First-principles data

- alpha-gallium nitride, defect pair of a substitutional As impurity at the N site and a substitutional Mn impurity at the Ga site, charge +1, spin 3/2, about Cs symmetry, nucleus: Ga with 4 N at 1.94 to 1.98 Å, 3.29 Å from the atom with the most spin, mean of 2 alike: DD-PBE0 on HSE06 geometries ⁶⁹Ga quadrupole coupling constant 9.37 MHz, site spin magnetisation (Voronoi-cell integration) 0.010 electrons